DFT results

VNbIn2O8 (P2) / r2SCAN meta-GGA (remark: doubtful: the cell and its end members may not have kept one structure) / InNbO4–InVO4 mixing energy (P2/c endmembers as reference) 7.509 meV/atom